First-principles data

[learned potential, on a structure that it relaxed and DFT didn't] VMo2S4 (space group C2/m), (101) surface: MLIP adsorption energy of H (MLIP-relaxed structure, no DFT relaxation) = 0.17 eV, MLIP adsorption energy of S (MLIP-relaxed structure, no DFT relaxation) = 0.20 eV, MLIP-predicted adsorption energy difference (H minus S) at the MLIP-optimized geometry without DFT reoptimization = -0.03 eV
[learned potential, on a structure that it relaxed and DFT didn't] (10-12) B4NbTi surface (space group P6/mmm): MLIP adsorption energy of H (MLIP-relaxed structure, no DFT relaxation) = -0.80 eV, OH adsorption energy E_ads by machine-learned force field (MLFF-optimised geometry, not re-optimised with DFT) = -1.39 eV, MLIP adsorption energy of H relative to that of OH (MLIP-relaxed structure, no DFT relaxation) = 0.60 eV